Simulation summary

We ran r2SCAN on VCoP in Pnma and found that its largest local moment is 1.23 Bohr magnetons, its magnetic polarization J is 0.00 T, its modulus of the electron spin polarization P(E_F) is 0.0 % and its energy of the lowest non-ferromagnetic order relative to the ferromagnetic state is -33 meV per magnetic atom.